Calculated properties

Compound  Space group  System  Functional  Remark  Defect formation energy [eV]
LaFe4Al8  I4/mmm, no. 139  neutral O in an interstitial position (O_i), vs. pure elements, 26 atoms/cell  hybrid DFT (HSE06)  doubtful: it includes the strain energy of another functional's geometry  -2.53